Pd$_5$PtSn$_2$ (I4/mmm) was studied in GGA-PBEsol, where its polycrystalline longitudinal sound velocity equals 4.702 km s⁻¹, its shear sound speed (polycrystalline) equals 2.348 km s⁻¹ and its Debye temperature (elastic) equals 313.0 K.

MgZnSi2P4 (I-4) was studied in GGA-PBEsol, where its polycrystalline longitudinal sound velocity equals 7.020 km s⁻¹, its shear sound speed (polycrystalline) equals 3.837 km s⁻¹ and its Debye temperature (elastic) equals 471.3 K.